Formula; Symmetry; Functional; Result
Ba3YSn2O9; P-3m1; DFT-r2SCAN; states at Fermi level with spin-orbit coupling 0.40 per eV per atom
Ag2BaGaTe4; I-42m, No. 121; r2SCAN+rVV10; states at Fermi level with spin-orbit coupling 0.42 per eV per atom
CuPd5Pt6; Immm, No. 71; DFT-r2SCAN; states at Fermi level with spin-orbit coupling 1.53 per eV per atom
AuBiC2Ti4; P-6m2, No. 187; DFT-r2SCAN; states at Fermi level with spin-orbit coupling 0.51 per eV per atom
Al12La2Pt7; P-6, No. 174; DFT-r2SCAN; "states at Fermi level with spin-orbit coupling 0.25 per eV per atom; cohesive energy with spin-orbit coupling 5.20 eV/atom"
Al3Hf2Ir; R-3m, No. 166; DFT-r2SCAN; "states at Fermi level with spin-orbit coupling 0.48 per eV per atom; cohesive energy with spin-orbit coupling 5.66 eV/atom"
Au11BaPd; C2/m, No. 12; DFT-r2SCAN; states at Fermi level with spin-orbit coupling 0.29 per eV per atom
Pa2H5; Ibam; DFT-r2SCAN; states at Fermi level with spin-orbit coupling 0.51 per eV per atom
AuPdSe2; R-3m, No. 166; DFT-r2SCAN; states at Fermi level with spin-orbit coupling 0.53 per eV per atom
LiMgPtSb; F-43m, No. 216; DFT-r2SCAN; states at Fermi level with spin-orbit coupling 0.08 per eV per atom
Mg2Au3In; P4/mmm; DFT-r2SCAN; states at Fermi level with spin-orbit coupling 0.27 per eV per atom
La2OScSn; P4/mmm, No. 123; DFT-r2SCAN; states at Fermi level with spin-orbit coupling 0.50 per eV per atom
SiSnY; Cmcm, No. 63; DFT-r2SCAN; states at Fermi level with spin-orbit coupling 0.40 per eV per atom
TaPd5Al4; P4/mmm; DFT-r2SCAN; states at Fermi level with spin-orbit coupling 0.42 per eV per atom
EuPt2Si2; I4/mmm, No. 139; DFT-r2SCAN; states at Fermi level with spin-orbit coupling 0.78 per eV per atom
Ta4C2AsP; P-6m2; DFT-r2SCAN; states at Fermi level with spin-orbit coupling 0.30 per eV per atom
Ga2La5Pt; Pbam, No. 55; DFT-r2SCAN; states at Fermi level with spin-orbit coupling 1.04 per eV per atom
GaGeSb; P-3m1; r2SCAN+rVV10; states at Fermi level with spin-orbit coupling 0.05 per eV per atom
AuHf2Pd9; P4/mmm, No. 123; DFT-r2SCAN; states at Fermi level with spin-orbit coupling 0.32 per eV per atom
CrVW2; Fm-3m, No. 225; DFT-r2SCAN; "states at Fermi level with spin-orbit coupling 0.45 per eV per atom; cohesive energy with spin-orbit coupling 5.80 eV/atom"
Ti8Au2C3N3; P-3m1; DFT-r2SCAN; states at Fermi level with spin-orbit coupling 0.22 per eV per atom
B4HfNb; P6/mmm, No. 191; DFT-r2SCAN; "states at Fermi level with spin-orbit coupling 0.22 per eV per atom; cohesive energy with spin-orbit coupling 7.10 eV/atom"
Ac4AgO7; C2/m; DFT-r2SCAN; states at Fermi level with spin-orbit coupling 0.05 per eV per atom
CNbTa; C2/m, No. 12; DFT-r2SCAN; "states at Fermi level with spin-orbit coupling 0.22 per eV per atom; cohesive energy with spin-orbit coupling 7.81 eV/atom"